{"compound": "Pt3 Rb2 S4", "space_group": "Fmmm", "system": "S-site O, 1-in-16 replacement", "method": "DFT (r2SCAN)", "substitution energy [eV]": 0.30}
{"compound": "Al1 Ga2 In1 P4", "space_group": "I4̄", "system": "Al-site Cd, 1-in-4 replacement", "method": "r2SCAN+D4", "substitution energy [eV]": 2.04}
{"compound": "Co1 Y2 Zn1", "space_group": "Fm3̄m", "system": "Co-site Ni, 1-in-8 replacement", "method": "DFT (r2SCAN)", "substitution energy [eV]": -0.78}
{"compound": "As3 Ga2 In2 Sb1", "space_group": "Pmm2", "system": "Ga-site Ge (next to 4 As), 1-in-8 replacement", "method": "DFT (r2SCAN)", "remark": "doubtful: the k-mesh, or the interpolation on it, may be too coarse", "substitution energy [eV]": 1.19}
{"compound": "MoOCl3", "space_group": "C2", "system": "N substituting for O, 1 in 6", "method": "hybrid DFT (HSE06)", "remark": "doubtful: it includes the strain energy of another functional's geometry", "substitution energy [eV]": 2.88}
{"compound": "Ag5 Pd3", "space_group": "Cmmm", "system": "Ag-site Au (site 2 of 3), 1-in-20 replacement", "method": "DFT (PBEsol)", "substitution energy [eV]": -0.17}
{"compound": "Zn3WN4", "space_group": "Pmn21", "system": "Bi substituting for Zn (site 2 of 2), 1 in 12", "method": "DFT (PBEsol)", "substitution energy [eV]": 3.56}
{"compound": "Mo1 N1", "space_group": "P3m1", "system": "Mo-site Ti, 1-in-18 replacement", "method": "hybrid DFT (HSE06)", "substitution energy [eV]": -3.85}
{"compound": "O1 Pd1 Sc3", "space_group": "Cmcm", "system": "O-site N, 1-in-6 replacement", "method": "r2SCAN+rVV10", "substitution energy [eV]": 2.30}
{"compound": "B1 Zr2", "space_group": "R3̄m", "system": "B-site S, 1-in-8 replacement", "method": "PET-OMAD-S (machine-learned potential)", "substitution energy [eV]": 1.42}
{"compound": "S2 Si1", "space_group": "P2₁/c", "system": "Si-site In, 1-in-12 replacement", "method": "DFT (LDA)", "remark": "doubtful: it includes the strain energy of another functional's geometry", "substitution energy [eV]": 2.01}
{"compound": "La1 O2 Sb1 Y1", "space_group": "I4mm", "system": "O-site N, 1-in-10 replacement", "method": "DFT (r2SCAN)", "substitution energy [eV]": 4.58}
{"compound": "Ge1 In1 Te1", "space_group": "R3̄m", "system": "In-site Pb, 1-in-8 replacement", "method": "vdW-DF2", "substitution energy [eV]": 0.66}
{"compound": "ordered ZnS₀.₇₅Te₀.₂₅", "space_group": "Amm2", "system": "Te-site P, 1-in-4 replacement", "method": "hybrid DFT (HSE06)", "remark": "doubtful: it includes the strain energy of another functional's geometry", "substitution energy [eV]": 1.18}
{"compound": "Au5 In1 Sb2", "space_group": "P2₁/m", "system": "In-site Pb, 1-in-4 replacement", "method": "SOGGA", "remark": "doubtful: it includes the strain energy of another functional's geometry", "substitution energy [eV]": 0.39}
{"compound": "HfPdSi", "space_group": "Pnma", "system": "Ta substituting for Hf, 1 in 16", "method": "DFT (PBEsol)", "substitution energy [eV]": 1.11}
{"compound": "Au4CuSn3", "space_group": "P-6m2", "system": "Ni substituting for Cu, 1 in 4", "method": "MACE-MPA-0 (machine-learned potential)", "substitution energy [eV]": 0.49}
{"compound": "D022 TaAl₃", "space_group": "I4/mmm", "system": "Al-site Pb (site 1 of 2), 1-in-27 replacement", "method": "DFT (PBEsol)", "substitution energy [eV]": 2.55}
{"compound": "Cu2 Ge2 Mg2 Y1", "space_group": "R3̄m", "system": "Ge-site Si, 1-in-14 replacement", "method": "PET-MAD-S 1.6 (machine-learned potential)", "substitution energy [eV]": 0.06}
{"compound": "Au3 Zn1", "space_group": "P6̄m2", "system": "Zn-site Cd, 1-in-9 replacement", "method": "r2SCAN+D4+SOC", "remark": "doubtful: it includes the strain energy of another functional's geometry", "substitution energy [eV]": 0.34}
{"compound": "Ta3NbCo8", "space_group": "P-4m2", "system": "Zr substituting for Ta (next to 12 Co and 4 Ta), 1 in 6", "method": "r2SCAN+rVV10", "substitution energy [eV]": -0.11}
{"compound": "Co7 Ge6 Hf4", "space_group": "Im3̄m", "system": "Hf-site La, 1-in-8 replacement", "method": "hybrid DFT (HSE06)", "substitution energy [eV]": 1.21}
{"compound": "In3 Se4", "space_group": "R3̄m", "system": "In-site Sr (3-fold site), 1-in-12 replacement", "method": "PBEsol+D3(BJ)", "remark": "doubtful: it includes the strain energy of another functional's geometry", "substitution energy [eV]": -2.06}
{"compound": "Ca1 Nb1 O3", "space_group": "R3c", "system": "Ca-site Ag, 1-in-6 replacement", "method": "hybrid DFT (HSE06)", "substitution energy [eV]": 3.72}
{"compound": "Al1 As2 Ga3 P2", "space_group": "P4̄m2", "system": "Al-site Zn, 1-in-4 replacement", "method": "DFT (r2SCAN)", "substitution energy [eV]": 1.36}
{"compound": "Ca1 O4 Ti2", "space_group": "Cmcm", "system": "Ti-site Al, 1-in-12 replacement", "method": "PET-OMAD-S (machine-learned potential)", "substitution energy [eV]": 0.36}
{"compound": "Al1 Cr1 Fe1 Hf1", "space_group": "F4̄3m", "system": "Fe-site Ni, 1-in-8 replacement", "method": "r2SCAN+rVV10", "remark": "doubtful", "substitution energy [eV]": -0.27}
{"compound": "Ag3 Al1", "space_group": "C2/c", "system": "Ag-site Au (next to 8 Ag and 4 Al), 1-in-24 replacement", "method": "mBEEF", "remark": "doubtful: it includes the strain energy of another functional's geometry", "substitution energy [eV]": -0.53}
{"compound": "A15 Ta₃Pt", "system": "Pt-site Cu, 1-in-8 replacement", "method": "r2SCAN+SOC", "remark": "doubtful: it includes the strain energy of another functional's geometry", "substitution energy [eV]": 2.12}
{"compound": "La2PtPd3Al4", "space_group": "P-4m2", "system": "Si substituting for Al (site 2 of 3), 1 in 16", "method": "PET-OMat-S (machine-learned potential)", "substitution energy [eV]": -0.13}
{"compound": "Cd1 Mg1 Te4 Zn2", "space_group": "P3m1", "system": "Te-site Se (next to 4 Zn), 1-in-16 replacement", "method": "WC", "remark": "doubtful: it includes the strain energy of another functional's geometry", "substitution energy [eV]": -0.38}
{"compound": "Cd5 Mg1 S2 Se4", "space_group": "R3", "system": "Cd-site In (next to 1 S and 3 Se), 1-in-10 replacement", "method": "r2SCAN+D3(BJ)-ATM", "substitution energy [eV]": 1.13}